amorphous InGaZnO₄ quenched at 270 K/ps, O atom (of those within 4 Å) whose 1s level changes most at an O vacancy (charge 0) by r2SCAN ΔSCF (remark: not checked against measurements; a learned potential made the glass; some sites may ionize in a larger cell; some sites aren't minima in HSE06; some sites include a lasting rearrangement of the glass) → ΔBE(O 1s) vs. the defect-free film's O mean, avg. of the 3 sites bonded to 2 In + 2 Zn -0.35 eV, mean O 1s binding energy of the 4 sites bound to 3 In minus that of all O atoms in the defect-free film -0.76 eV, ΔEB(O 1s) relative to the O average in the defect-free film (mean of the 3 sites coordinated to 1 In, 1 Ga and 1 Zn) 0.19 eV
α-quartz SiO₂(0001) with 9.7 OH per nm², all in geminal Si(OH)2 pairs, etch step (*O)2Si(OH)2 + HF(g) + HF(g) → (*O)2SiF(OH) + HF(g) + H2O(g) (HF replacing OH, with a second HF as the proton's relay), 1.44 nm² cell by ωB97M-V//r2SCAN+rVV10 with a CCSD(T) cluster correction (remark: not checked against measurements) → coadsorption energy of the two molecules before reaction (negative = bound) -0.79 eV, energy of reaction between the separated reactants and the separated products -0.10 eV, ΔE from separated reactants to adsorbed products, prior to desorption -1.13 eV, total desorption energy of both volatile products 1.03 eV
Ru(10-11) with adsorbed CH₃CH(CH₃)CH₂C(CH₃)CH₃ by rev-vdW-DF2 (remark: this method missed its lab check) → formation energy ΔEf with respect to gaseous CH₄ and H₂ 3.55 eV